Simulation summary

Crystal, Space group, Case, Theory, Remark, Smallest-magnitude principal value of the ¹⁷O hyperfine tensor [MHz], ¹⁷O HFC principal value Aii (second largest in magnitude) [MHz], ¹⁷O principal hyperfine coupling constant (largest in magnitude) [MHz], Core spin-polarisation contribution to A_iso(¹⁷O) [MHz]
anatase O2Ti, I4_1/amd, "H–N defect pair (H_i–N_O), charge +1, spin 1/2, about Cs symmetry, nucleus: O with 3 Ti at 1.83 to 2.01 Å, 4.28 Å from the atom with the most spin", DFT-HSE06, this charge is never the stable one, 0.22, 0.35, -8.75, 2.48
alpha-quartz SiO2, P3221, "C on Si's site next to Mg on Si's site, charge -1, spin 1/2, about C1 symmetry, nucleus: O with 2 Si at 1.61 to 1.62 Å, 2.52 Å from the atom with the most spin", DFT-HSE06, -, -8.49, -8.67, -33.2, 6.29
α-Al2O3, R-3c, "C on O's site, charge +3, spin 1/2, about C1 symmetry, nucleus: O with 4 Al at 1.85 to 1.97 Å, 2.52 Å from the atom with the most spin", DFT-HSE06, -, -8.03, -8.15, -31.0, 5.86
bixbyite In2O3, Ia-3, "substitutional Zn impurity at the In site (Zn_In), charge 0, spin 1/2, on the In site with 6 O at a mean 2.19 Å, about C2 symmetry, nucleus: O with 4 In at 2.18 to 2.26 Å, 2.92 Å from the atom with the most spin, mean of 2 alike", DFT-HSE06, "a lower, rearranged state exists", 3.75, 3.85, -10.3, 3.96
m-O2Zr, -, "interstitial C atom (C_i), charge -1, spin 1/2, about C1 symmetry, nucleus: O with 1 C at 1.40 Å and 3 Zr at 2.12 to 2.34 Å, 1.4 Å from the atom with the most spin", DFT-HSE06, this charge is never the stable one, 8.22, 9.30, -64.7, 20.2
β-Ga2O3, C2/m, "vacancy of Ga, charge +1, spin 1, on the Ga site with 4 O at a mean 1.84 Å, about C1 symmetry, nucleus: O with 1 O at 1.31 Å and 1 Ga at 2.17 Å, 6.56 Å from the atom with the most spin", DFT-HSE06, "a lower, rearranged state exists; the state is in doubt", 23.0, 25.2, -126, 41.8
monoclinic HfO2, -, "N–N defect pair (N_i–N_i), charge -1, spin 1/2, about Ci symmetry, nucleus: O with 3 Hf at 2.06 to 2.11 Å and 1 N at 2.34 Å, 2.34 Å from the atom with the most spin, mean of 2 alike", DFT-HSE06, -, -2.23, -2.35, -13.6, 2.52
zincite (OZn), -, "vacancy–Ga defect pair (V_Zn–Ga_Zn), charge +1, spin 1, about Cs symmetry, nucleus: O with 4 Zn at 1.95 to 1.99 Å, 3.02 Å from the atom with the most spin, mean of 2 alike", DFT-HSE06, -, 0.84, 0.87, -8.51, 2.59